{"formula": "monoclinic Mg2Zn4Se3Te3", "sg": "Cm, monoclinic", "case": "neutral Se vacancy (VSe) (site 2 of 3), 36-atom host supercell, chemical potentials taken from the elemental phases", "xc": "PBEsol", "formation energy E_f [eV]": 3.47}
{"formula": "monoclinic Y3Sc2In3N8", "sg": "Cm, monoclinic", "case": "neutral antisite Y on the In sublattice (YIn) (site 3 of 3), 32-atom host supercell, chemical potentials taken from the elemental phases", "xc": "SCAN+rVV10", "remark": "doubtful: it includes the strain energy of another functional's geometry", "formation energy E_f [eV]": -4.09}